DFT results

the Li-Ba-Ag-Bi compound Li2BaAg2Bi2 (space group R-3m, No. 166) was studied in r2SCAN+rVV10, where its density equals 7.35 g/cm³, its energy above competing phases equals 29 meV/atom, its cohesive energy equals 2.98 eV/atom and its states at Fermi level equals 0.10 per eV per atom.
Within r2SCAN, the Li-Pb-Sn compound LiPbSn2 (space group P4/mmm, No. 123) is found to have a density of 7.30 g/cm³, an energy above competing phases of 81 meV/atom, a cohesive energy of 2.81 eV/atom and a states at Fermi level of 0.36 per eV per atom.
Within r2SCAN, the bismuth technetium oxide BiTcO4 (space group Cmcm, No. 63) is found to have a density of 7.78 g/cm³, a cohesive energy of 4.83 eV/atom and a states at Fermi level of 0.263 per eV per atom.
Within HSE06, the cesium rubidium bismuth fluoride CsRb2BiF6 (space group Pmmm, No. 47) is found to have a density of 5.00 g/cm³ and an energy above competing phases of 85 meV/atom.
Within r2SCAN, the lithium yttrium copper phosphide LiYCu2P2 (space group P-3m1, No. 164) is found to have a density of 5.28 g/cm³, an energy above competing phases of -33 meV/atom and a states at Fermi level of 0.05 per eV per atom.
Within r2SCAN+rVV10, the barium lead sulfide BaPb2S3 (space group C2/m, No. 12) is found to have a density of 6.32 g/cm³ and a cohesive energy of 4.19 eV/atom.
Within r2SCAN+rVV10, the sodium mercury chloride NaHgCl (space group P4/nmm, No. 129) is found to have a density of 5.86 g/cm³, an energy above competing phases of 149 meV/atom, a cohesive energy of 2.34 eV/atom and a states at Fermi level of 0.11 per eV per atom.
the rubidium tantalum molybdenum oxide RbTaMoO6 (space group P1, No. 1) was studied in r2SCAN, where its density equals 5.42 g/cm³, its energy above competing phases equals -5 meV/atom and its cohesive energy equals 6.07 eV/atom.
Within r2SCAN, the lithium copper germanide Li2CuGe2 (space group I41/amd, No. 141) is found to have a density of 4.96 g/cm³, an energy above competing phases of -27 meV/atom, a cohesive energy of 3.25 eV/atom and a states at Fermi level of 0.23 per eV per atom.
cubic barium fluoride (space group Fm-3m, No. 225) was studied in r2SCAN+rVV10, where its density equals 4.97 g/cm³, its energy above competing phases equals -835 meV/atom and its cohesive energy equals 5.56 eV/atom. When it is measured, the density is 4.88 g/cm³ (single crystal) and the cohesive energy is 5.297 eV per atom.
RbVTeO6 (space group Ima2, No. 46) was studied in r2SCAN+rVV10, where its density equals 4.79 g/cm³, its energy above competing phases equals -29 meV/atom and its cohesive energy equals 4.75 eV/atom.
CdGeN2 (space group I-42d) was studied in r2SCAN, where its density equals 6.74 g/cm³.
the barium aluminum iodide Ba2Al2I (space group P63/mmc, No. 194) was studied in r2SCAN+rVV10, where its density equals 4.20 g/cm³, its energy above competing phases equals -62 meV/atom, its cohesive energy equals 3.58 eV/atom and its states at Fermi level equals 0.46 per eV per atom.
Within r2SCAN, ferric oxyhydroxide (space group R3m, No. 160) is found to have a density of 3.94 g/cm³, an energy above competing phases of 60 meV/atom and a cohesive energy of 4.56 eV/atom. As measured, FeO(OH) (goethite, Pnma) has a density of 4.37 g/cm³ (from specific gravity).
Hg3BClF3 (space group Cm, No. 8) was studied in r2SCAN+rVV10, where its density equals 7.28 g/cm³, its energy above competing phases equals 66 meV/atom, its cohesive energy equals 3.19 eV/atom and its states at Fermi level equals 0.08 per eV per atom.
Within r2SCAN+rVV10, RbZrSF3 (space group Pmma) is found to have a density of 3.99 g/cm³, an energy above competing phases of 64 meV/atom and a cohesive energy of 5.29 eV/atom.